First-principles data

DFT-PBE predicts that the (100) surface of Rb2PtS2 (Immm) (7.4 Å film) has a surface energy of 0.80 J m-2.

DFT-PBE predicts that the (010) ordered Zr0.5Ti0.5Si surface (P21/m) (t_film = 7.4 Å) has a surface energy of 1.81 J m-2.

PET-OMat-S (machine-learned potential) predicts that the (111) L12 Fe3Ni surface (t_film = 8.0 Å) has a surface energy of 2.24 J m-2.

PET-OMAD-S (machine-learned potential) gives the (11-20) IrAl3 surface (P63/mmc) (t_film = 8.6 Å) a surface energy of 1.36 J m-2.

EAM (force field) gives the (110) B2 TiFe surface (t_film = 6.2 Å) a surface energy of 1.79 J m-2.

Stillinger-Weber (force field) predicts that the (11-20) wurtzite CdS surface (P63mc) (t_film = 12.4 Å) has a surface energy of 0.92 J m-2.

DFT-PBE gives the (11-20) HfMg surface (P-6m2) (t_film = 9.1 Å) a surface energy of 1.27 J m-2.

vdW-DF-C09 gives the (010) YIn2N3 surface (Immm) (t_film = 9.7 Å) a surface energy of 1.20 J m-2.

RPBE predicts that the (110) CoRuAl2 surface (P4/mmm) (t_film = 10.3 Å) (remark: doubtful: it includes the strain energy of another functional's geometry) has a surface energy of 1.99 J m-2.

DFT-PBEsol gives the (11-20) Mg2Sn2As3 surface (R3m) (t_film = 6.1 Å) (remark: doubtful: it includes the strain energy of another functional's geometry) a surface energy of 0.63 J m-2.

DFT-PBEsol gives the (10-10) face of fully lithiated graphite (LiC6) (t_film = 7.5 Å) a surface energy of 4.06 J m-2.

DFT-PBEsol predicts that the (100) KLi2PS4 surface (I-42m) (t_film = 9.8 Å) (remark: doubtful: it includes the strain energy of another functional's geometry) has a surface energy of 0.36 J m-2.

SevenNet-l3i5 (machine-learned potential) predicts that the (11-20) RhCo surface (P-6m2) (t_film = 7.9 Å) has a surface energy of 2.00 J m-2.

PET-OMAD-S (machine-learned potential) gives the (110) surface of YPbPSe (P4/mmm) (8.9 Å film) a surface energy of 0.43 J m-2.

PBE+D3 predicts that the (11-20) Ga2O3 surface (R-3) (t_film = 7.6 Å) (remark: doubtful: it includes the strain energy of another functional's geometry) has a surface energy of 1.25 J m-2.

WC predicts that the (001) K2Au2GeSe4 surface (Fddd) (t_film = 11.8 Å) (remark: doubtful: it includes the strain energy of another functional's geometry) has a surface energy of 0.23 J m-2.

DFT-PBEsol predicts that the (100) Hf4AgCu surface (C2/m) (t_film = 22.7 Å) has a surface energy of 2.84 J m-2.

DFT (r2SCAN) gives the (010) ordered Sb2Se0.5Te2.5 surface (C2/m) (t_film = 6.3 Å) (remark: doubtful: it includes the strain energy of another functional's geometry) a surface energy of 0.44 J m-2.

DFT-PBEsol predicts that the (11-20) Y2ScGaN4 surface (R3m) (t_film = 8.2 Å) has a surface energy of 2.10 J m-2.

DFT (r2SCAN) gives the (010) surface of Tl3AsSe2S (Cm) (4.8 Å film) a surface energy of 0.23 J m-2.

DFT (LDA) gives the (001) Nb3Au2 surface (I4/mmm) (t_film = 7.6 Å) (remark: doubtful: it includes the strain energy of another functional's geometry) a surface energy of 1.96 J m-2.

MS2 predicts that the (111) surface of fluorite-type PtAl2 (Fm-3m) (13.6 Å film) (remark: doubtful: it includes the strain energy of another functional's geometry) has a surface energy of 1.37 J m-2.

DFT (r2SCAN) gives the (11-20) surface of WC-type NbN (P-6m2) (5.9 Å film) (remark: doubtful: it includes the strain energy of another functional's geometry) a surface energy of 3.10 J m-2.

MACE-MPA-0 (machine-learned potential) predicts that the (110) SnS2 surface (I-42d) (t_film = 8.7 Å) has a surface energy of 0.43 J m-2.

LDA (VWN) predicts that the (100) surface of PtNi2Al3 (Cmmm) (8.3 Å film) (remark: doubtful: it includes the strain energy of another functional's geometry) has a surface energy of 1.66 J m-2.

DFT-PBEsol predicts that the (100) ZrCuSiAs surface (P4/nmm) (t_film = 3.6 Å) has a surface energy of 1.66 J m-2.

DFT (LDA) predicts that the (11-20) ordered PbS0.6Te0.4 surface (R-3m) (t_film = 6.5 Å) (remark: doubtful: it includes the strain energy of another functional's geometry) has a surface energy of 0.71 J m-2.

DFT (r2SCAN) gives the (110) NaCl-type HfC surface (t_film = 8.2 Å) a surface energy of 3.87 J m-2. In the lab, HfC (phase not stated) shows a mean surface energy of 2.13 J/m² (1723 K, multiphase equilibrium).

PET-OMat-S (machine-learned potential) predicts that the (111) Cu3Au-type Ni3Pt surface (t_film = 4.2 Å) has a surface energy of 1.81 J m-2.

PET-OMat-S (machine-learned potential) gives the (10-10) YSc2N3 surface (P-3m1) (t_film = 11.2 Å) a surface energy of 2.64 J m-2.

PET-OMAD-S (machine-learned potential) predicts that the (001) OsSbS surface (P21/c) (t_film = 8.7 Å) has a surface energy of 1.26 J m-2.

DFT (r2SCAN) predicts that the (101) LaMn2Si2 surface (I4/mmm) (t_film = 3.7 Å) (remark: doubtful: it includes the strain energy of another functional's geometry) has a surface energy of 1.58 J m-2.